formula	symmetry	system	method	result
InAs	Imm2	neutral V_As, under +2.25% of biaxial strain in the (110) plane, 32-atom cell, As-rich	PET-OMat-S (machine-learned potential)	ΔE_f 2.09 eV
Y2CaSe4	Fd-3m	-	LDA	heat of formation -1.89 eV atom⁻¹